Within r2SCAN ΔSCF on r2SCAN+rVV10 geometries, an N atom (in C9H24HfN3; bonded to 2 C and Hf; one of 2 alike) of the adsorbed product of the step O-H* + Hf(NEtMe)4 → O-Hf(NEtMe)3* + HNEtMe on hydroxylated monoclinic ZrO2(-111), with 2.3 terminal OH, 2.3 bridging OH and 2.3 H2O per nm² (coverage 0.75 per nm²) (remark: its lab check passed, but had no case like this; the product may have lower forms) is found to have a N 1s core-level binding energy (CLBE, from the surface's pre-adsorption vacuum level, aligned to one measured peak) of 402.00 eV. Within LAK with a full core hole on r2SCAN geometries, an O atom (neighbours Ga at 1.88 Å (which has 4 O), Zn at 2.06 Å (4 O), Zn at 2.12 Å (5 O), In at 2.25 Å (6 O)) in In-Ga-Zn oxide (amorphous, 5:1:3 metal atomic ratio) (defect-free quenched configuration #6, spectral broadening 1 eV, measured ZnO peak used as the energy calibration standard) (remark: not checked against measurements; a learned potential made the glass) is found to have an O K-edge XANES peak height (absolute cross section, peak 1 of 2) of 1.16 Mb and an O K-edge XAS peak cross-section (peak 2 of 2) of 0.83 Mb. the gas-phase abstraction Sn(CH3)4 + Cl → Sn(CH2)(CH3)3 + HCl was studied in PW6B95-D3(BJ)//ωB97X-D3(BJ), where its ΔH of reaction at 298 K equals -1.5 kJ mol⁻¹. a silicon vacancy (V_Si) near the interface of SiO2 with (110)-oriented Si0.75Ge0.25 coherently strained to silicon (6.5 Å from interface 2 on the Si0.75Ge0.25 side, at a site with 2 Ge and 2 Si nearest neighbours) was studied in r2SCAN (remark: one site in one model; one charge is only metastable; a nearby site is lower; a lower state of another sort isn't counted; the same calculation in HSE06 missed its lab check), where its ε(-1/-2) − E_VBM, Si0.75Ge0.25 equals 0.71 eV. F on O's site next to Fe on Ga's site in β-Ga2O3 (C2/m) (charge +1, spin 5/2, on the O site with 3 Ga at a mean 1.91 Å and the Ga site with 6 O at a mean 2.00 Å, about C1 symmetry, nucleus: O with 2 Ga at 1.84 to 1.85 Å and 1 Fe at 1.93 Å, 1.93 Å from the atom with the most spin) was studied in PBEsol on HSE06 geometries, where its ¹⁷O Fermi contact term equals -15.7 MHz, its anisotropic part b of the ¹⁷O hyperfine interaction (A∥ = a_iso + 2b) equals 2.09 MHz, its quadrupolar coupling constant χ of oxygen-17 equals 5.11 MHz and its atomic spin population (Voronoi partitioning) equals 0.170 electrons. The reaction Mg-O + HCl → Mg-Cl + H-O of one molecule with one Mg-O bond in MgSiO3 glass (one scissile bond of 1.91 Å picked for a low-energy TS, attacked Mg centre bearing 5 O, departing O bearing 1 Si and 2 Mg at 88° and 170° to the scissile bond) was studied in rev-vdW-DF2 on r2SCAN+rVV10 geometries (remark: the same calculation in r2SCAN+rVV10 missed its lab check on reaction energies; a learned potential made the glass; other bonds change too; the search is unsure in glasses with a metal; the molecule falls apart with no barrier; the attacked bond doesn't fully break), where its ΔrE relative to the infinitely separated molecule and glass, negative if exoergic equals -1.24 eV. the third transition state in the aqueous cleavage of the Si-O bond of Si(OH)3-OSi(OH)2F (a cluster model of SiO2) by H3PO4 (3 further explicit waters, etchant at 1 mol/L, associative path; at this point: Si-O breaks and H transfer) was studied in ωB97M-V/SMD//B3LYP-D4, where its bond order (Wiberg) of the Si–O linkage to the departing fragment equals 0.41, its intrinsic atomic orbital (IAO) charge on the Si center equals 1.89 e and its IAO charge on the leaving O equals -0.95 e. Within r2SCAN+rVV10//rev-vdW-DF2, the dissociation of adsorbed TaF5 into adsorbed TaF4 and F on the I-covered, Al-terminated Al3Ta(110) surface (2.9 I nm⁻²) (supercell area of 1.4 nm²) (remark: the same calculation in rev-vdW-DF2 missed its lab check on clean surfaces' barriers; an adsorbed state may be short-lived) is found to have an ETS − EIS, with the adsorbed reactant as initial state of 0.09 eV. An ordered monolayer of the thiol C7H8S (R-SH → RS* + ½ H2, R = benzyl) on bare Pt(111) (4.28 molecules per nm², 2 per cell) was studied in optB88-vdW on rev-vdW-DF2 geometries (remark: not checked against measurements), where its monolayer formation energy per molecule from the uncoated substrate and the vapor (negative values favorable) equals -1.96 eV. a vertically stacked bilayer of PtSSe over ZrS2 (PtSSe ordered S-Pt-Se from below) in AbC BcA stacking (anion positions in capital letters, lowest plane first, strained to remove the lattice mismatch) was studied in HSE06 on r2SCAN+rVV10 geometries (remark: not checked against measurements), where its calculated band gap equals 1.6 eV. SiH2Cl2 on NbSi2(10-12) with Si termination and an Cl precoverage of 9.1 per nm² (supercell area of 1.53 nm²) was studied in rev-vdW-DF2 (remark: the surface itself rearranges; the layer rearranges into a lower form than its reference; an adsorbed state may be short-lived; it may split as it lands; the layer has a lower arrangement that the search missed; the search may have missed a lower arrangement of the layer; may include a further rebuilding of the surface), where its net atoms-in-molecules (AIM) charge of the adsorbate equals 0.01 e, its work function change upon adsorption, ΔΦ equals -0.14 eV and its upper end of the adsorbate's harmonic vibrational spectrum equals 2222 cm⁻¹. Within r2SCAN molecular dynamics, the recoil ejection of HfF from the surface of (-111) surface of monoclinic HfO2, originally clean, then F-substituted (O replaced by 2 F, 5.3 per nm²) (outward normal recoil of the entire HfF group, E = 20.54 eV (3 Hf-O + 4 Hf-F bonds to the substrate, Hf depth 1.86 Å from the topmost atom), 1.31 nm² lateral cell, 0 K, 1 trajectory, ejected fragment = kicked atoms + ligands carried along − any that split off) (remark: may be off, as the trajectory didn't conserve energy well) is found to have a Δz(t = 113.55 fs) of the outgoing fragment of 3.51 Å, a Δz(t = 142.77 fs) of the outgoing fragment of 4.04 Å, a Δz(t = 171.8 fs) of the outgoing fragment of 4.54 Å, a Δz(t = 198.38 fs) of the outgoing fragment of 5.01 Å and a Δz(t = 234.59 fs) of the outgoing fragment of 5.54 Å. A C atom (in C13H17O4Zr; bonded to H, 2 C and Zr; C-C 1.41 to 1.42 Å, C-Zr 2.52 Å; one of 4 alike) of the adsorbed product of the step O-Zr(MeCp)2(OMe)* + O3 → O-Zr(MeCp)(OMe)(MeCpO3)* (earlier: Zr(MeCp)2Me(OMe) binds at O-H and loses Me as CH4) on hydroxylated α-cristobalite SiO2(101) (single silanols, 4.9 OH/nm²) (areal coverage of 0.61 per square nanometer) was studied in PBEsol ΔSCF on r2SCAN+rVV10 geometries (remark: its lab check passed, but had no case like this; the product may have lower forms), where its C 1s core-level binding energy (CLBE, from the surface's pre-adsorption vacuum level, aligned to one measured peak) equals 290.61 eV. Solute Ga atoms in V2N (P-31m) (chemical-potential range limited by precipitation of the pure elements or by vacancies forming spontaneously, without other compounds as competing phases) was studied in PBEsol on r2SCAN geometries (remark: the same calculation in r2SCAN missed its lab check), where its equilibrium activation energy Q for diffusion via V vacancies in the V-rich limit, measured from its lowest-energy site equals 5.49 eV and its equilibrium activation energy Q for diffusion via V vacancies in the N-rich limit, measured from its lowest-energy site equals 3.80 eV. Within HSE06, the Zn_Sn-V_O complex in rutile SnO2 (P4_2/mnm) (lowest-energy configuration for each charge state) (remark: not checked against measurements) is found to have a formation energy relative to the unstrained crystal at -1.5% hydrostatic volume strain, defect charge 0 of 13 meV, a formation energy relative to the unstrained crystal at +1.5% hydrostatic volume strain, defect charge 0 of -30 meV, a strain-induced shift in formation energy under -2% in-plane biaxial strain on (001), charge state q = 0 of -12 meV, a strain-induced shift in formation energy under +2% in-plane biaxial strain on (001), charge state q = 0 of -102 meV, a ΔE_form (-1% strain, uniaxial stress ∥ [100], q = 0, most stable orientation) of 0 meV and a ΔE_form (+1% strain, uniaxial stress ∥ [100], q = 0, most stable orientation) of -6 meV. Within r2SCAN+rVV10, SiMe3(NMe2) adsorbed on amorphous Si3N4 with 4.3 F and 4.3 NH per nm² (not dissociated, surface concentration 0.86E14 cm-2) (remark: one small patch, and a learned potential made the glass; the surface is metastable, as it has a lower form) is found to have a surface deformation energy of 0.04 eV, an E_def(adsorbate) of 0.09 eV, an adsorbate-surface interaction energy relative to the deformed fragments of -0.89 eV and a non-local van der Waals contribution to the adsorption energy of -0.43 eV. Hf on Y's site next to Hf on Y's site in cubic Y2O3 (Ia-3) (charge -1, spin 1/2, on the Y site with 6 O at a mean 2.28 Å and the Y site with 6 O at a mean 2.28 Å, about C1 symmetry, nucleus: Y with 6 O at 2.25 to 2.36 Å, 3.77 Å from the atom with the most spin) was studied in r2SCAN on HSE06 geometries, where its atomic spin population (Voronoi partitioning) equals 0.150 electrons. Within r2SCAN, an O atom (bonded to 2 In and 2 Zn; 3.76 Å from the defect) at an O vacancy (charge +2; the missing O was bonded to 1 In and 2 Zn; nearest metals Zn at 2.0 Å, Zn at 2.1 Å, In at 2.2 Å, Zn at 3.4 Å and Zn at 3.6 Å) in non-crystalline In-Zn oxide of metal composition In:Zn = 1:1 (remark: such values missed their lab check; a learned potential made the glass) is found to have a NQCC C_Q for ¹⁷O of 2.39 MHz and an asymmetry ηQ of the quadrupole coupling tensor of 0.84. A freestanding [2-1-10]-oriented nanowire, 0.46 nm in diameter, of Ni2Al3 (P-3m1) (5 atoms per unit cell, composition Al3Ni2, T = 300 K, transport along the wire axis) was studied in PBEsol on rescaled r2SCAN geometries (remark: not checked against measurements), where its G_ball equals 3.00 G₀, its Sharvin conductance per unit cross section GSh/A equals 1.38 ×10¹⁵ S/m², its ballistic conductance per unit area normalised by its bulk value equals 2.31 and its σ/σ_bulk (same constant τ) equals 2.64. Within r2SCAN+rVV10, (Mg, Zr) co-doped layered hexagonal GaN with 16.7% Mg and 16.7% Zr on the cation sites, layers held flat (0% biaxial strain relative to the wurtzite phase's (0001) plane, one Ga32Mg8Zr8N48 SQS cell) is found to have an average Bader charge of Ga of 1.68 e, an average Bader charge of Mg of 1.70 e, an average Bader charge of Zr of 2.30 e and an average Bader charge of N of -1.78 e. Within r2SCAN+rVV10, Mg and Si co-doped wurtzite GaN (8.33% and 8.33% of cation sites, respectively) ((0001) film, +2% biaxial strain, one Ga40Mg4Si4N48 SQS) is found to have a density of 5.495 g/cm3, an effective polar phonon frequency perpendicular to c of 521 cm⁻¹ and an effective polar phonon frequency parallel to c of 515 cm⁻¹. V_O in a-In-W-O (In:W = 5:1) (mean over 3 O sites surrounded by 2 In, EF at the conduction-band minimum, referenced to ½O2) was studied in HSE06 (remark: a learned potential made the glass; not checked against measurements; single trapped electrons weren't searched, and may be lower in hybrids), where its formation energy of the defect in the +2 charge state equals 3.07 eV. Within r2SCAN, layered hexagonal (held flat) AlN with Ca on 16.7% of the cation sites and Ti on 16.7% of the cation sites (clamped to the wurtzite phase's (0001) plane at -3% biaxial strain, one quasi-random Al32Ca8Ti8N48 cell) (remark: not checked against measurements) is found to have an a-axis length of 3.157 Å and a cell length c of 5.560 Å. the bimolecular gas-phase abstraction step CF3 + Sn(CH3)4 → CHF3 + Sn(CH2)(CH3)3 was studied in ωB97X-D3(BJ), where its ΔSr(T = 298 K, P = 1 bar) equals 29.4 J/(mol K) and its ΔZPE of reaction equals -1.7 kJ mol⁻¹. Within HSE06, the As_Ge-Si_Ge complex in tetragonal GeO2 (lowest-energy configuration for each charge state) (remark: its two charges lie on unlike sites or axes; not checked against measurements) is found to have an ε(+1/-1) − E_VBM at ΔV/V = -1.5% (hydrostatic) of 3.691 eV, an ε(+1/-1) − E_VBM at ΔV/V = +1.5% (hydrostatic) of 3.437 eV, a Fermi level above EV at which the stable charge state changes between +1 and -1, with -2% biaxial strain in the (001) plane of 3.742 eV, a Fermi level above EV at which the stable charge state changes between +1 and -1, with +2% biaxial strain in the (001) plane of 3.456 eV, a defect level E(+1/-1) − Ev, uniaxially stressed along [100] to -1% strain of 3.587 eV and a defect level E(+1/-1) − Ev, uniaxially stressed along [100] to +1% strain of 3.547 eV. an N dangling bond bonded to two Si, close to the interface of Si3N4 on (001) Si (located in Si, interface 1 at a distance of 0.6 Å) was studied in TASK (remark: one site in one model; shallow levels aren't counted), where its q(EF = E_VBM), Si equals 0.00 e and its stable charge state at the Si CBM equals -1 e. An O atom (bonded to 2 In and 2 Ga; 2.55 Å from the defect) at an O vacancy holding one H (charge -1; as H on metal; the missing O was bonded to 2 In and 1 Ga; nearest metals Ga at 1.9 Å, In at 2.1 Å, In at 2.3 Å, In at 3.2 Å and Ga at 3.3 Å) in non-crystalline In-Ga oxide of metal composition In:Ga = 2:1 was studied in r2SCAN (remark: not checked against measurements; a learned potential made the glass; metals trap two of the electrons, and in HSE06 such forms are almost never as stable as charge +1; without the cell's charged background, about 0.2 eV higher per unit of positive charge; with the core hole its sign may differ), where its O 1s binding energy shift in the initial-state approximation, relative to the O mean in the pristine film equals 0.06 eV and its O 1s binding energy shift without final-state effects, relative to the same atom in the absence of the defect equals -0.34 eV. the dissociation of adsorbed MoI4 into adsorbed MoI3 and I on CH3-precovered Mo(110) (7.1 CH3 per nm²) (supercell area of 1.12 nm²) was studied in rev-vdW-DF2 (remark: this method missed its lab check on clean surfaces' barriers; the layer rearranges into a higher form than its reference, and a lower one may exist; an adsorbed state may be short-lived), where its ETS − EIS, with the adsorbed reactant as initial state equals 0.54 eV. Ti on La's site in hexagonal La2O3 (P-3m1) (net spin 0 μB at charge +1 and 1 μB at charge 0) was studied in HSE06 (remark: from an extrapolated curve; such barriers missed their lab check, and real ones can be far lower), where its height of the crossing point above the initial-state minimum in the configuration coordinate diagram, electron capture at q = +1 equals 0.01 eV and its Marcus barrier for electron capture in charge state +1 equals 0.02 eV. Within r2SCAN+rVV10, Zr(NEtMe)4 adsorbed on a free monolayer of MoS2, with one top S in 16 missing (coverage 0.72 per nm², intact) (remark: the gap nearly closes, so it's sensitive to the cell and method) is found to have a net QTAIM charge of the adsorbate of 0.08 e and a vacuum level shift upon adsorption of -0.39 eV. Within HSE06 on r2SCAN geometries, an O atom (bonded to 2 In and 2 Zn; 3.24 Å from the defect) at an O vacancy holding two H (charge 0; as two H on metals; the missing O was bonded to 2 In and 2 Zn; nearest metals Zn at 1.9 Å, In at 2.4 Å, Zn at 2.6 Å, In at 2.8 Å and Zn at 3.0 Å) in non-crystalline In-Zn oxide of metal composition In:Zn = 1:2 (remark: such values missed their lab check; a learned potential made the glass) is found to have a NQCC C_Q for ¹⁷O of 1.99 MHz. Within LAK on r2SCAN+rVV10 geometries, 2H-MoSe2 (P63/mmc) substitutionally doped with vanadium to 6.7×10²⁰ cm⁻³ (4.17% of the molybdenum sites) (bulk layered structure, periodically repeated neutral impurities, r2SCAN+rVV10 lattice of the pure host, spin-orbit coupling not included) (remark: not checked against measurements; the sampled k-points may miss some valleys) is found to have an EV − EF (undoped host with the same number of holes in jellium) of 0.293 eV.